{"formula": "SiO2 on Si(001) under 1.5% biaxial compression", "case": "added O atom (bonded to 2 Si at 1.62 to 1.65 Å with an angle of 131°; 0.1 Å into the Si from the interface) at interstitial O (charge 0; 0.1 Å into the Si from the interface) in a stack", "xc": "r2SCAN ΔSCF on HSE06 geometries", "remark": "atoms' shifts narrowly missed their lab check; one small model of the interface; includes this model's interface dipole", "ΔBE(O 1s) vs. the interior mean of defect-free amorphous SiO2 [eV]": -1.05}
{"formula": "NH/TiN(111) (1 ML, bulk-continuation N sites)", "case": "O atom (in C9H21O3Ti; bonded to C and Ti; accepting an H bond from N; one of 3 alike) of the adsorbed product of the step N-H* + Ti(OiPr)4 → N-Ti(OiPr)3* + iPrOH, 1.08 nm⁻² coverage", "xc": "RPBE ΔSCF on r2SCAN+rVV10 geometries", "remark": "not checked against measurements; an idealized termination; the product may have lower forms; the hole is probably overscreened in this small cell", "core-level O 1s binding-energy shift (relative to O bonded to C and Ti in gaseous Ti(OiPr)4, after adding the adsorbate-free surface's work function) [eV]": -1.85}
{"formula": "4H-SiC slab with a bare (11-20) face", "case": "O atom (bonded to C, and to Si of the surface) of intact adsorbed acetic acid, 0.93 nm⁻² coverage", "xc": "PBEsol ΔSCF on r2SCAN+rVV10 geometries", "remark": "not checked against measurements; at best metastable, as a reacted form is lower", "O 1s BE shift (reference: O attached to C in AcOH vapor) [eV]": -1.35}
{"formula": "amorphous In-Ga-Zn-O (In:Ga:Zn = 3:1:1)", "case": "O atom (neighbours Zn at 2.01 Å (which has 5 O), Zn at 2.07 Å (4 O), In at 2.11 Å (5 O), Zn at 2.13 Å (5 O)), sample 8, generated by quenching, no defect introduced", "xc": "HSE06 ΔSCF on r2SCAN geometries", "remark": "not checked against measurements; a learned potential made the glass", "O 1s BE shift vs. mean O BE of the defect-free film [eV]": -0.45}
{"formula": "monoclinic gallium(III) oxide", "case": "Li-Al pair (LiGa–AlGa), charge -2, on the Ga site with 6 O at 1.94 to 2.07 Å, atom: O with 1 Ga at 1.79 Å, 1 Al at 1.80 Å and 1 Li at 2.03 Å, 1.8 Å from the defect", "xc": "PBEsol ΔSCF on r2SCAN geometries", "remark": "such values missed their lab check", "O 1s core-level shift relative to the same site in the perfect crystal [eV]": -1.67, "O 1s core-level shift with respect to the site-averaged pristine bulk value [eV]": -1.89}
{"formula": "a-InGaO (In:Ga = 2:1)", "case": "O atom (neighbours In at 2.12 Å (which has 5 O), In at 2.13 Å (5 O), Ga at 2.20 Å (5 O), In at 2.38 Å (6 O); 2.22 Å from the defect) at an O vacancy (charge +2; the missing O was bonded to 4 In; nearest metals In at 2.2 Å, In at 2.3 Å, In at 2.3 Å, In at 2.5 Å and In at 3.6 Å)", "xc": "HSE06 ΔSCF on r2SCAN geometries", "remark": "not checked against measurements; a learned potential made the glass; without the cell's charged background, about 0.2 eV higher per unit of positive charge", "O 1s BE shift vs. mean O BE of the defect-free film [eV]": 0.14}
{"formula": "HfO2/SiO2 on Si(001)", "case": "O atom (bonded to 2 Si at 1.65 to 1.66 Å with an angle of 145°; 1.7 Å from the defect's centre; 0.1 Å into the Si from the Si/SiO2 interface at the channel's upper face) at a Si dangling bond (backed by two Si and one O) (charge 0; spin moment 1 μB; 0.6 Å into the Si from the Si/SiO2 interface at the channel's upper face) in a stack", "xc": "HSE06 ΔSCF", "remark": "atoms' shifts narrowly missed their lab check; one small model of the interface; the mean of any spin-split line; includes this model's interface dipole", "O 1s BE shift vs. the mean BE inside defect-free a-SiO2 on the channel's top surface [eV]": -1.14}
{"formula": "amorphous In-Ga-Zn-O (In:Ga:Zn = 1:4:1)", "case": "O atom (of a hydroxyl; neighbours Ga at 1.92 Å (which has 5 O), Ga at 1.92 Å (5 O); H at 0.973 Å; 0.97 Å from the defect) at an O vacancy holding two H (charge +2; as one H on metal and a hydroxyl; the missing O was bonded to 2 Ga and 1 Zn; nearest metals Ga at 1.8 Å, Ga at 1.9 Å, Zn at 2.6 Å, Ga at 2.9 Å and Ga at 3.7 Å)", "xc": "HSE06 ΔSCF on r2SCAN geometries", "remark": "a learned potential made the glass; without the cell's charged background, about 0.2 eV higher per unit of positive charge", "O 1s BE shift vs. mean O BE of the defect-free film [eV]": 1.75}
{"formula": "In2O3 (amorphous)", "case": "O atom (of a hydroxyl; neighbours In at 2.14 Å (which has 5 O), In at 2.27 Å (6 O), In at 2.42 Å (6 O); H at 1.015 Å; 1.02 Å from the defect) at interstitial H (charge +1; as a hydroxyl; nearest metals In at 2.5 Å, In at 2.6 Å, In at 2.7 Å, In at 2.8 Å and In at 2.9 Å)", "xc": "r2SCAN ΔSCF", "remark": "a learned potential made the glass; without the cell's charged background, about 0.2 eV higher per unit of positive charge", "O 1s BE shift vs. mean O BE of the defect-free film [eV]": 1.69}
{"formula": "α-quartz silica", "case": "Cu-Ge pair (Cu_i–Ge_Si), charge +1, atom: O with 1 Si at 1.66 Å, 1 Ge at 1.79 Å and 1 Cu at 1.92 Å, 1.8 Å from the defect", "xc": "HSE06 ΔSCF on r2SCAN geometries", "remark": "such values missed their lab check", "binding-energy shift of the O 1s photoemission peak from its position in the defect-free material [eV]": 1.53}
{"formula": "a-HfO2 on a-SiO2", "case": "O atom (bonded to 3 Hf at 2.01 to 2.10 Å; 3.1 Å from the defect's centre; 2.7 Å into the amorphous HfO2 from the interface) at an O vacancy with added 2 H (charge -2; 1.1 Å into the amorphous HfO2 from the interface) in a stack", "xc": "r2SCAN ΔSCF on HSE06 geometries", "remark": "atoms' shifts narrowly missed their lab check; one small model of the interface", "EB(O 1s, with defect) − EB(O 1s, same atom without defect) [eV]": -0.76}
{"formula": "amorphous Ga-Zn oxide (Ga:Zn = 5:1)", "case": "O atom (neighbours Ga at 1.81 Å (which has 4 O), Ga at 1.96 Å (5 O), Ga at 2.00 Å (5 O)), defect-free, quenched sample 6", "xc": "LAK ΔSCF on r2SCAN geometries", "remark": "not checked against measurements; a learned potential made the glass", "O 1s BE shift vs. mean O BE of the defect-free film [eV]": 0.02}
{"formula": "amorphous In-Ga-Zn-O (In:Ga:Zn = 3:2:1)", "case": "O atom (neighbours Ga at 1.87 Å (which has 4 O), In at 2.18 Å (6 O), In at 2.28 Å (6 O), In at 2.31 Å (6 O)), sample 5, generated by quenching, no defect introduced", "xc": "HSE06 ΔSCF on r2SCAN geometries", "remark": "not checked against measurements; a learned potential made the glass", "O 1s BE shift vs. mean O BE of the defect-free film [eV]": 0.07}
{"formula": "gaseous phosphoryl chloride (POCl3)", "case": "O atom (bonded to P), free molecule", "xc": "CCSD(T) with a fixed core hole on r2SCAN+rVV10 geometries", "O 1s CLS relative to O coordinated to 2 H in an isolated H2O molecule [eV]": -1.96}
{"formula": "a-InGaO (In:Ga = 3:1)", "case": "O atom (neighbours Ga at 1.90 Å (which has 5 O), In at 2.06 Å (5 O), In at 2.12 Å (6 O); 2.75 Å from the defect) at interstitial H (charge -1; as H on metal; nearest metals In at 1.8 Å, In at 2.0 Å, Ga at 2.9 Å, In at 3.1 Å and In at 3.3 Å)", "xc": "r2SCAN ΔSCF", "remark": "not checked against measurements; a learned potential made the glass; usually not the lowest form at this charge; without the cell's charged background, about 0.2 eV higher per unit of positive charge", "O 1s BE shift vs. mean O BE of the defect-free film [eV]": 0.05}
{"formula": "a-GaZnO (Ga:Zn = 1:5)", "case": "O atom (neighbours Zn at 1.87 Å (which has 4 O), Zn at 1.91 Å (4 O), Zn at 2.01 Å (4 O), Zn at 2.02 Å (4 O)), sample 6, generated by quenching, no defect introduced", "xc": "HSE06 ΔSCF on r2SCAN geometries", "remark": "not checked against measurements; a learned potential made the glass", "O 1s BE shift vs. mean O BE of the defect-free film [eV]": 0.13}
{"formula": "TiN(001)/monoclinic HfO2(010)/TiN(001) capacitor with excess oxygen (7.5 atoms/nm²)", "case": "O atom (bonded to 1 H at 0.99 Å, 1 Ti at 2.04 Å and 2 Hf at 2.25 to 2.51 Å; bonded to the added H; 2.2 Å into the monoclinic HfO2(010) from the electrode's outer plane) at interstitial H (2.1 Å into the monoclinic HfO2(010) from the electrode's outer plane) in a stack", "xc": "LAK ΔSCF on r2SCAN geometries", "remark": "atoms' shifts narrowly missed their lab check; one small model of the interface; the shift's zero is unsure by a few tenths of an eV", "ΔBE(O 1s) vs. the defect-free m-HfO2(010) mean at 3–5.5 Å from the metal [eV]": 0.62}
{"formula": "hydroxylated monoclinic HfO2(001), with 7.6 bridging OH per nm²", "case": "O atom (bonded to Mo; accepting an H bond from O) of intact adsorbed MoO2Cl2, coverage 0.95 per nm²", "xc": "HSE06 ΔSCF on r2SCAN+rVV10 geometries", "remark": "not checked against measurements", "O 1s BE shift (reference: O attached to Mo in MoO2Cl2 vapor) [eV]": -1.77}
{"formula": "a-ZrO2 on a-Al2O3", "case": "O atom (bonded to 3 Zr at 2.03 to 2.27 Å; 1.7 Å from the defect's centre; 2.6 Å into the amorphous ZrO2 from the interface) at an O vacancy (charge 0; 4.1 Å into the amorphous ZrO2 from the interface) in a stack", "xc": "HSE06 ΔSCF", "remark": "atoms' shifts narrowly missed their lab check; one small model of the interface; includes a wider rearrangement of the stack", "EB(O 1s, with defect) − EB(O 1s, same atom without defect) [eV]": -0.04}
{"formula": "monoclinic ZrO2(010) between TiN(001) electrodes with 5.5 more O per nm²", "case": "O atom (bonded to 1 Mg at 1.99 Å and 2 Zr at 2.00 to 2.05 Å; bonded to the added Mg; 4.2 Å into the monoclinic ZrO2(010) from the electrode's outer plane) at Mg on Zr's site (3.2 Å into the monoclinic ZrO2(010) from the electrode's outer plane) in a stack", "xc": "r2SCAN ΔSCF", "remark": "atoms' shifts narrowly missed their lab check; one small model of the interface; includes a wider rearrangement of the stack", "EB(O 1s, with defect) − EB(O 1s, same atom without defect) [eV]": -0.16}
{"formula": "alpha-aluminum oxide", "case": "C at the O position (CO), charge +4, atom: O with 1 C at 1.32 Å and 2 Al at 1.96 to 1.99 Å, 1.3 Å from the defect", "xc": "PBEsol ΔSCF on r2SCAN geometries", "remark": "such values missed their lab check; metastable, as the same atoms form a lower defect", "binding-energy shift of the O 1s photoemission peak from its position in the defect-free material [eV]": 4.35}
{"formula": "a-HfO2 on a-InGaZnO4", "case": "O atom (bonded to 2 Zn at 1.85 to 1.87 Å and 1 In at 2.01 Å; 3.8 Å from the defect's centre; at the interface) at an O vacancy with added F (charge +1; 0.8 Å into the amorphous InGaZnO4 from the interface) in a stack", "xc": "HSE06 ΔSCF", "remark": "atoms' shifts narrowly missed their lab check; one small model of the interface; includes a wider rearrangement of the stack; atoms move off their sites", "core-level O 1s binding-energy shift (relative to the mean line inside the atom's own layer without the defect) [eV]": -0.44}
{"formula": "amorphous In-Ga-Zn oxide (In:Ga:Zn = 1:1:4)", "case": "O atom (neighbours Zn at 1.92 Å (which has 4 O), Zn at 1.97 Å (4 O), Zn at 2.03 Å (3 O), Zn at 2.04 Å (4 O); 3.44 Å from the defect) at an O vacancy (charge 0; the missing O was bonded to 4 Zn; nearest metals Zn at 1.6 Å, Zn at 1.9 Å, Zn at 1.9 Å, Zn at 3.0 Å and In at 3.6 Å)", "xc": "r2SCAN ΔSCF", "remark": "not checked against measurements; a learned potential made the glass", "O 1s BE shift vs. mean O BE of the defect-free film [eV]": 0.18}
{"formula": "anatase titanium dioxide", "sg": "No. 141", "case": "Y-Al pair (YTi–AlTi), charge 0, atom: O with 1 O at 1.50 Å, 1 Al at 1.90 Å, 1 Ti at 2.13 Å and 1 Y at 2.28 Å, 1.9 Å from the defect", "xc": "r2SCAN ΔSCF", "remark": "such values missed their lab check", "binding-energy shift of the O 1s photoemission peak from its position in the defect-free material [eV]": 2.78, "O 1s BE shift due to initial-state effects, relative to the perfect lattice [eV]": 2.22, "final-state term of the O 1s CLS (referenced to the defect-free bulk) [eV]": 0.56}
{"formula": "amorphous InGaZnO4 (cooled at 3 K/ps)", "case": "random atom, defect-free", "xc": "LAK ΔSCF on r2SCAN geometries", "remark": "not checked against measurements; a learned potential made the glass", "O 1s core-level shift (CLS) averaged over 64 sites and referenced to the mean O binding energy in the defect-free film [eV]": 0.01, "O 1s BE shift vs. the defect-free film's O mean (lowest of 64 sites) [eV]": -0.85, "O 1s core-level shift (CLS) from the mean O 1s BE of the defect-free film, maximum across 64 sites [eV]": 0.99, "1σ of the O 1s CLS (N = 64 sites) [eV]": 0.43, "average O 1s binding energy of the 8 sites bonded to 2 Ga and 1 Zn minus the average for O in the defect-free film [eV]": 0.27}
{"formula": "amorphous In-Ga-Zn-O (In:Ga:Zn = 2:1:3)", "case": "O atom (neighbours Zn at 1.93 Å (which has 4 O), Zn at 2.01 Å (3 O), Ga at 2.02 Å (4 O), Zn at 2.02 Å (4 O); 2.64 Å from the defect) at an O vacancy (charge 0; the missing O was bonded to 2 In, 1 Ga and 1 Zn; nearest metals In at 1.7 Å, Zn at 1.9 Å, Ga at 2.1 Å, In at 2.7 Å and Zn at 3.7 Å)", "xc": "r2SCAN ΔSCF", "remark": "not checked against measurements; a learned potential made the glass", "O 1s BE shift vs. mean O BE of the defect-free film [eV]": 0.03}
{"formula": "a-InGaO (In:Ga = 1:2)", "case": "O atom (neighbours Ga at 1.96 Å (which has 5 O), Ga at 1.98 Å (5 O), In at 2.23 Å (5 O), In at 2.29 Å (5 O); 3.21 Å from the defect) at interstitial H (charge -1; as H on metal; nearest metals Ga at 1.8 Å, In at 2.1 Å, In at 2.4 Å, In at 3.3 Å and Ga at 3.5 Å)", "xc": "r2SCAN ΔSCF", "remark": "not checked against measurements; a learned potential made the glass; usually not the lowest form at this charge; includes a lasting rearrangement of the glass; without the cell's charged background, about 0.2 eV higher per unit of positive charge", "O 1s BE shift vs. mean O BE of the defect-free film [eV]": -0.67}
{"formula": "a-InZnO (In:Zn = 1:2)", "case": "O atom (neighbours Zn at 1.92 Å (which has 3 O), Zn at 1.93 Å (4 O), Zn at 1.97 Å (4 O), Zn at 2.13 Å (5 O); 3.31 Å from the defect) at an O vacancy (charge +2; the missing O was bonded to 1 In and 3 Zn; nearest metals Zn at 2.3 Å, In at 2.4 Å, Zn at 2.8 Å, Zn at 2.9 Å and Zn at 3.0 Å)", "xc": "r2SCAN ΔSCF", "remark": "not checked against measurements; a learned potential made the glass; without the cell's charged background, about 0.2 eV higher per unit of positive charge", "O 1s BE shift vs. mean O BE of the defect-free film [eV]": 0.50}
{"formula": "a-Al2O3 on a-InGa3Zn2O8", "case": "O atom (bonded to 3 Al at 1.80 to 2.01 Å; 5.1 Å from the defect's centre; 3.2 Å into the amorphous Al2O3 from the interface) at an O vacancy (charge +2; 1.2 Å into the amorphous Al2O3 from the interface) in a stack", "xc": "PBEsol ΔSCF on HSE06 geometries", "remark": "atoms' shifts narrowly missed their lab check; one small model of the interface; includes a wider rearrangement of the stack; atoms move off their sites", "EB(O 1s, with defect) − EB(O 1s, same atom without defect) [eV]": 0.90, "O 1s core-level shift in the initial-state approximation, with respect to the same atom in the absence of the defect [eV]": 1.06, "O 1s chemical shift due to final-state effects, relative to the same atom in the defect-free system [eV]": -0.16}
{"formula": "a-Al2O3 on a-InGaZn4O7", "case": "O atom (bonded to 3 Al at 1.81 to 1.87 Å; 2.6 Å from the defect's centre; 1.5 Å into the amorphous Al2O3 from the interface) at an O vacancy with added F (charge +1; 1.0 Å into the amorphous InGaZn4O7 from the interface) in a stack", "xc": "HSE06 ΔSCF", "remark": "atoms' shifts narrowly missed their lab check; one small model of the interface; includes a wider rearrangement of the stack", "EB(O 1s, with defect) − EB(O 1s, same atom without defect) [eV]": 1.19}
{"formula": "a-HfO2 on a-In3GaZn2O8", "case": "O atom (bonded to 3 Hf at 2.12 to 2.34 Å; 3.5 Å from the defect's centre; 2.1 Å into the amorphous HfO2 from the interface) at an O vacancy (charge +2; 4.4 Å into the amorphous HfO2 from the interface) in a stack", "xc": "HSE06 ΔSCF", "remark": "atoms' shifts narrowly missed their lab check; one small model of the interface; includes a wider rearrangement of the stack; atoms move off their sites; the defect has rebonded away from its first site", "ΔBE(O 1s) vs. the interior mean of defect-free amorphous HfO2 [eV]": 0.33}
{"formula": "amorphous Al2O3 on amorphous In3GaZn2O8", "case": "O atom (bonded to 1 Ga at 1.85 Å, 1 Zn at 1.89 Å and 1 In at 2.19 Å; 3.6 Å from the defect's centre; 1.7 Å into the amorphous In3GaZn2O8 from the interface) at an In vacancy with added H (charge -2; 2.3 Å into the amorphous In3GaZn2O8 from the interface) in a stack", "xc": "r2SCAN ΔSCF on HSE06 geometries", "remark": "atoms' shifts narrowly missed their lab check; one small model of the interface; includes a wider rearrangement of the stack; atoms move off their sites", "ΔBE(O 1s) vs. the interior mean of defect-free amorphous In3GaZn2O8 [eV]": -0.60}